| crystal | symmetry | system | method | remark | result | expt. |
|---|---|---|---|---|---|---|
| ZnMoF₆ (zinc molybdenum fluoride) | C2/m | nanosheet, 1-layer slab | DFT-LDA | - | highest spin moment of any atom 1.624 μ_B | - |
| K₂MnHgCl₆ (potassium manganese mercury chloride) | P1̄ | - | r2SCAN meta-GGA | not the ground state | total magnetic moment per atom 0.50 μB per atom | - |
| VMo₂CrN₄ (vanadium molybdenum chromium nitride) | P6̄m2 | (112̄0) surface, 4.1 Å thick film | DFT-LDA | doubtful: it includes the strain energy of another functional's geometry | surface energy γ 3.17 J m⁻² | - |
| Ba₄Sr₂N₃H₃ | C2/m | - | r2SCAN meta-GGA | - | mean atomic volume 21.8 Å^3/atom | - |
| MgIrP (magnesium iridium phosphide) | P2₁/c | - | WC | - | average DOS within approximately ±0.4 eV of the Fermi level 0.223 states/eV per atom | - |
| ScZrIn intermetallic | I4mm | - | MACE-MPA-0 (machine-learned potential) | doubtful: it relaxed to a cell whose proportions differ from the given one's by over 8% | elastic stiffness coefficient c44 70.89 GPa; νH 0.283; longitudinal sound velocity vl (polycrystalline) 4.638 km s⁻¹; transverse sound velocity vt of the polycrystalline aggregate 2.551 km s⁻¹; elastic Debye temperature θD 298.8 K | - |
| Cs2LiSb | Cmcm | (010) surface, 8.7 Å film | r2SCAN meta-GGA | - | calculated VBM–CBM gap 0.53 eV | - |
| Cd3PbSnSe2Te3 | C2 | - | PET-OMAD-S (machine-learned potential) | doubtful: the cell and its end members may not have kept one structure | mixing enthalpy with respect to Imm2 Pb₄SnSe₂Te₃ and Imm2 Cd₄SnSe₂Te₃ 6.198 meV atom⁻¹ | - |
| Hf3TiVN5 | R3m | neutral Hf vacancy (site 2 of 3), 40-atom cell | r2SCAN meta-GGA | - | average outward movement of the atoms coordinating the defect site 0.076 Å; maximum displacement of a host atom from its unrelaxed position 0.144 Å | - |
| TiPt₂Al₄ intermetallic | R3̄m | - | DFT-LDA | - | average DOS within approximately ±0.2 eV of the Fermi level 0.686 states/eV per atom; spin polarisation near the Fermi level 27.60 %; highest spin moment of any atom 0.348 μ_B | - |
| Cd₆HgSe₃Te₄ | Imm2 | S_Te defect (site 1 of 4), 1/8 substitution | HSE06 hybrid DFT | - | calculated largest spacing between adjacent energy levels near the Fermi level 1.006 eV; calculated occupied-unoccupied gap 1.006 eV | - |
| Ti₁₂InSn₃ intermetallic | Pmmm | V_Ti (q = 0) defect (site 3 of 5), relative to the pure elements, supercell of 32 atoms | DFT (PBEsol) | - | formation energy 1.92 eV | - |
| MnCoPt2Ni2 | P2/m | (001) surface, 12.7 Å film | r2SCAN meta-GGA | - | surface energy γ 1.37 J m⁻² | - |
| KCdCl₃ (potassium cadmium chloride) | Imma | S_Cl defect (4-fold site), 1/18 substitution | HSE06 hybrid DFT | - | a 7.236 Å; b lattice parameter 10.31 Å; unit-cell parameter c 7.367 Å; avg. dopant–NN distance (2 neighbors) 2.559 Å; volume change per atom 0.298 % | - |
| SrAg₄Zn intermetallic | P6̄m2 | - | rev-vdW-DF2 | - | average DOS within approximately ±0.4 eV of the Fermi level 0.380 states/eV per atom | - |
| FeIr₄Co₃ intermetallic | C2/m | Ru_Ir defect, 1/16 substitution | DFT (PBEsol) | doubtful: it relaxed to a cell whose proportions differ from the given one's by over 8% | average DOS within approximately ±0.4 eV of the Fermi level 1.301 states/eV per atom; spin polarisation near the Fermi level 2.05 %; net μ_spin per cell 15.77 μ_B; highest spin moment of any atom 2.019 μ_B | - |
| tetragonal SrTiO₃ | - | F_O defect (6-fold site), 1/24 substitution | vdW-DF-cx | doubtful | net μ_spin per cell 0.333 μ_B; highest spin moment of any atom 0.053 μ_B | - |
| CdZnGeO4 | Cm | N substituting for O (site 4 of 8), 12.5% N | r2SCAN meta-GGA | - | net μ_spin per cell 1 μ_B; highest spin moment of any atom 0.567 μ_B | - |
| V3Mn | Fm-3m | - | MACE-MPA-0 (machine-learned potential) | - | mean atomic volume 12.7 Å^3/atom | - |
| In3AlP2Sb2 | Amm2 | - | PET-OMat-S+D3(BJ) (machine-learned potential) | - | E_f -0.10 eV per atom | - |
| YCrFeCoC | Pmmm | - | DFT (PBEsol) | - | average DOS within approximately ±0.4 eV of the Fermi level 1.001 states/eV per atom; spin polarisation near the Fermi level -8.92 %; highest spin moment of any atom 1.346 μ_B; mixing enthalpy with respect to P4/mmm YFe₂CoC and P4/mmm YCr₂CoC 2.805 meV atom⁻¹ | - |
| ScTe₄ (scandium telluride) | P4/mcc | - | DFT (PBEsol) | without LO-TO splitting | top zone-centre optical mode 238 cm^-1 | - |
| PbTi3O7 | P21/m | In substituting for Ti (site 3 of 3), 1 in 12 | r2SCAN meta-GGA | - | ΔE_sub 6.53 eV | - |
| NbW₂Mo intermetallic | F4̄3m | (110) surface, 4.5 Å thick film | HSE06 hybrid DFT | - | calculated VBM–CBM gap 0.00 eV | - |
| Co₄Cu intermetallic | P6̄m2 | - | DFT-LDA | - | average DOS within approximately ±0.4 eV of the Fermi level 1.111 states/eV per atom; spin polarisation near the Fermi level -29.15 %; highest spin moment of any atom 1.544 μ_B | - |
| Ca2InGaN2 | P4mm | Y substituting for Ca (site 1 of 2), 1 in 8 | HSE06 hybrid DFT | - | ΔE_sub -1.87 eV | - |
| Pd₂AuBi intermetallic | Fm3̄m | (110) surface, 7.0 Å thick film | r2SCAN meta-GGA | - | workfunction 4.57 eV | - |
| Zr2AuGe2 | P4/mbm | Sc substituting for Zr, 1 in 12 | PET-MAD-S 1.6 (machine-learned potential) | - | ΔE_sub -0.34 eV | - |
| orthorhombic LaGaO₃ | - | Se_Ga defect, 1/8 substitution | r2SCAN+D4 | doubtful | calculated largest spacing between adjacent energy levels near the Fermi level 1.485 eV | undoped LaGaO3 (orthorhombic perovskite, Pnma): band gap 4.4 eV |
| RuCo₅Al₆ intermetallic | Cmmm | - | HSE06 hybrid DFT | doubtful: it includes the strain energy of another functional's geometry | E_f -0.55 eV per atom | - |
| MoW₃Os₂Te₈ (molybdenum tungsten osmium telluride) | P1 | - | mBEEF | - | hole conductivity effective mass (directional harmonic mean) 0.540 m_e | - |
| Ag₂Cu₃F₈ (silver copper fluoride) | C2/m | (110) surface, 10.2 Å thick film | PBEsol+U | - | highest spin moment of any atom 0.753 μ_B | - |